{"compound": "triclinic C5H16N2O10P2", "space_group": "#2", "system": "under 2 GPa", "method": "HSE06+D3(BJ)", "calculated Eg^dir [eV]": 5.698}